First-principles data

According to LC-ωPBE-D3(BJ)/SMD//B3LYP-D4 with no outer waters, the aqueous conversion of [HfBr(OH)3(H2O)2] (distorted octahedral, singlet) to [HfBr(OH)3(H2O)3] (pentagonal bipyramidal, singlet) (equation balanced using liquid H2O) (remark: not checked against measurements) has a Gibbs energy change under standard-state conditions at 25 °C of 33.8 kJ/mol. At the ωB97M-V/SMD//B3LYP-D4 with 12 explicit outer waters and a learned potential's vibrations level, the aqueous conversion of [Zr(C6H5O7)(OH)(H2O)4] (dodecahedral, singlet, ligand bound by 1 alcohol O and 2 carboxyl O, protonated at carboxyl O) to [Zr(C6H5O7)(OH)(H2O)3] (capped trigonal prismatic, singlet, ligand bound by 1 alcohol O and 2 carboxyl O, protonated at carboxyl O) (balanced by liquid water; ligand, in any protonation state: citrate) (remark: not checked against measurements; unsure by about 10 kJ/mol) shows a Gibbs energy change under standard-state conditions at 25 °C of 1.0 kJ/mol. At the r2SCAN-D4/SMD//B3LYP-D4 with no outer waters level, the aqueous conversion of [Mn(C2H2N3)(H2O)5]⁺ (octahedral, sextet, ligand bound by 1 ring N) to [Mn(C2H3N3)(OH)(H2O)3]⁺ (trigonal bipyramidal, sextet, ligand bound by 1 ring N, protonated at ring N) (balanced by liquid water; ligand, in any protonation state: 1,2,4-triazole) (remark: not checked against measurements) shows a Gibbs energy change under standard-state conditions at 25 °C of 26.3 kJ/mol. According to LC-ωPBE-D3(BJ)/SMD//B3LYP-D4 with no outer waters, the aqueous conversion of [Zn(C3H6NO3)(H2O)4]⁺ (octahedral, singlet, ligand bound by 1 amine N and 1 carboxyl O, protonated at alcohol O) to [Zn(C3H6NO3)(H2O)3]⁺ (square pyramidal, singlet, ligand bound by 1 amine N and 1 carboxyl O, protonated at alcohol O) (balanced by liquid water; ligand, in any protonation state: L-serinate) (remark: not checked against measurements) has a Gibbs energy change under standard-state conditions at 25 °C of -1.5 kJ/mol. At the PBE0-D3(BJ)/SMD//B3LYP-D4 with no outer waters level, the aqueous conversion of [Mn(OH)3(H2O)3] (octahedral, quintet) to [Mn(OH)3(H2O)] (square planar, quintet) (equation balanced using liquid H2O) (remark: not checked against measurements) shows a Gibbs energy change under standard-state conditions at 25 °C of 6.4 kJ/mol. According to r2SCAN-D4/SMD//B3LYP-D4 with no outer waters, the aqueous conversion of [Ce(C2H4O2)(OH)(H2O)7]³⁺ (capped square antiprismatic, singlet, ligand bound by 1 carboxyl O, protonated at carboxyl O) to [Ce(C2H3O2)(H2O)8]³⁺ (capped square antiprismatic, singlet, ligand bound by 1 carboxyl O) (balanced by liquid water; ligand, in any protonation state: acetate) (remark: not checked against measurements) has a Gibbs energy change under standard-state conditions at 25 °C of -8.4 kJ/mol. According to ωB97M-V/SMD//B3LYP-D4 with no outer waters, the aqueous conversion of [Bi(H2O)8]³⁺ (square antiprismatic, singlet) to [Bi(H2O)7]³⁺ (capped trigonal prismatic, singlet) (balanced by liquid water) (remark: not checked against measurements) has a Gibbs energy change under standard-state conditions at 25 °C of 16.7 kJ/mol. At the ωB97M-V/SMD//B3LYP-D4 with no outer waters level, the aqueous conversion of [Ti(SO4)(H2O)5]²⁺ (pentagonal bipyramidal, singlet, ligand bound by 2 sulfuryl O) to [Ti(HSO4)(OH)(H2O)5]²⁺ (pentagonal bipyramidal, singlet, ligand bound by 1 sulfuryl O, protonated at sulfuryl O) (balanced by liquid water; ligand, in any protonation state: sulfate) (remark: not checked against measurements) shows a Gibbs energy change under standard-state conditions at 25 °C of 21.2 kJ/mol. According to ωB97M-V/SMD//B3LYP-D4 with 12 explicit outer waters and a learned potential's vibrations, the aqueous conversion of [MoF(OH)3(H2O)2] (octahedral, triplet) to [MoF(OH)3(H2O)] (trigonal bipyramidal, triplet) (balanced by liquid water) (remark: not checked against measurements; unsure by about 10 kJ/mol) has a Gibbs energy change under standard-state conditions at 25 °C of 19.0 kJ/mol. According to PBE0-D3(BJ)/SMD//B3LYP-D4 with no outer waters, the aqueous conversion of [Co(C6H6O7)(H2O)3] (octahedral, quartet, ligand bound by 1 alcohol OH and 2 carboxyl O, protonated at carboxyl O and coordinated alcohol O) to [Co(C6H6O7)(H2O)5] (octahedral, quartet, ligand bound by 1 carboxyl O, protonated at alcohol O and carboxyl O) (balanced by liquid water; ligand, in any protonation state: citrate) (remark: not checked against measurements) has a Gibbs energy change under standard-state conditions at 25 °C of 14.2 kJ/mol. At the PBE0-D3(BJ)/SMD//B3LYP-D4 with no outer waters level, the aqueous conversion of [MnF5]²⁻ (square pyramidal, quintet) to [MnF5(H2O)]²⁻ (octahedral, quintet) (equation balanced using liquid H2O) (remark: not checked against measurements) shows a Gibbs energy change under standard-state conditions at 25 °C of 11.2 kJ/mol. At the PBE0-D3(BJ)/SMD//B3LYP-D4 with no outer waters level, the aqueous conversion of [MoO3(H3SiO4)2(H2O)]²⁻ (distorted octahedral, singlet, ligand bound by 2 O, protonated at O ×6) to [MoO3(H3SiO4)2]²⁻ (trigonal bipyramidal, singlet, ligand bound by 2 O, protonated at O ×6) (balanced by liquid water; ligand, in any protonation state: silicate) (remark: not checked against measurements) shows a Gibbs energy change under standard-state conditions at 25 °C of -7.8 kJ/mol.